1. Ta2BP(11-20) surface [R-3m, #166], 10.0 Å thin film: DFT (r2SCAN) surface energy 2.56 J m⁻²
2. InP, (110) film, about 10 Å thick, with N for the outermost P: DFT (PBEsol) EA 4.66 eV
3. Sn2ZnO3 [P21/m, #11], nanosheet, 1L: PBE+D3(BJ) ΔE_f -1.14 eV per atom
4. Ga3AlN4(11-20) surface [P3m1, #156], 4.7 Å thin film: DFT (LDA) EA 4.42 eV
5. SnSSe [C2/m, #12], nanosheet, 2 monolayers: DFT (LDA) VBM depth below vacuum 6.22 eV
6. RhAl3 [Pm-3m], (111) surface, 4.4 Å film: WC work function Φ 4.73 eV
7. WMoCuAl5 [P4/mmm, #123]: PET-MAD-S 1.6 (machine-learned potential) c44 108.5 GPa
8. Al2NP [Pmn21, #31]: DFT (PBEsol) ΔE_f -0.79 eV per atom
9. TiW2NbSi4 [Pmm2, #25]: optB88-vdW average DOS within approximately ±0.4 eV of the Fermi level 0.495 states/eV per atom
10. rhombohedral antimony(0001) surface, 14.7 Å thin film: DFT (PBEsol) average DOS within approximately ±0.2 eV of the Fermi level 0.131 states/eV per atom
11. lithium bismuthide (Li3Bi) [P63/mmc, #194], (10-11) surface plane, 11.2 Å thin film: DFT (PBE) EA 2.64 eV
12. aluminum (Al), (0001)-cut slab, ≈12 Å thick, Al → Co substitution at the outermost Al sites: DFT (PBEsol) net magnetic moment μ 0.45 Bohr magnetons per atom
13. MgCuAl2 [Cmcm], (001) surface, 7.1 Å film: DFT (r2SCAN) (remark: doubtful: it includes the strain energy of another functional's geometry) surface energy 1.58 J m⁻²
14. As4S3Se3 [Cm, #8]: PBE+D3(BJ) cell volume per atom 21.7 Å³ per atom
15. Y2Sc2InGa2N7 [Imm2, #44]: DFT (r2SCAN) cell volume per atom 12.0 Å³ per atom
16. AgYO2 [P63/mmc], neutral Ag vacancy, 32-atom cell: DFT (PBEsol) average outward relaxation of the first-neighbor shell around the defect 0.112 Å, maximum host-atom displacement 0.114 Å